According to r2SCAN+rVV10, a regular Si-O bond near the interface of amorphous SiO2 on amorphous InGaZnO4 (0.1 Å into the amorphous InGaZnO4 from interface 2, total charge 0, reaction: Si-O + H2O → Si-OH + H-O) (remark: one path at one site in one model; the products have a lower arrangement; not checked against measurements) has an energy of the final state with respect to the neutral site plus free H2O of 0.54 eV.
According to HISS, ordinary Zn–O bond in the vicinity of the interface of amorphous Al2O3 on amorphous InGaZn4O7 (0.1 Å into the amorphous InGaZn4O7 from interface 2, total charge 0, reaction: Zn-O + H2O → Zn-OH + H-O) (remark: one path at one site in one model; the bonds that change differ from those named; an end point may not be fully relaxed; the path dips below its end; not checked against measurements) has an energy of the final state with respect to the neutral site plus free H2O of 0.74 eV.
At the HISS level, ordinary Zn–O bond in the vicinity of the interface of amorphous HfO2 on amorphous InGaZn4O7 (0.2 Å into the amorphous HfO2 from interface 1, total charge 0, reaction: among the atoms of Zn-O + H2O, a step that breaks O-Hf and O-H and forms Ga-O, Zn-O, Zn-O, O-Hf and O-H) (remark: one path at one site in one model; an end point may not be fully relaxed; the products have a lower arrangement; not checked against measurements) shows an energy of the final state with respect to the neutral site plus free H2O of 0.45 eV.
At the r2SCAN level, ordinary In–O bond in the vicinity of the interface of amorphous Al2O3 on amorphous InGaZnO4 (3.3 Å into the amorphous InGaZnO4 from interface 2, total charge 0, reaction: In-O + H2O → In-OH + H-O) (remark: one path at one site in one model; may include a change elsewhere in the stack; the products have a lower arrangement; not checked against measurements) shows an energy of the final state with respect to the neutral site plus free H2O of 0.14 eV.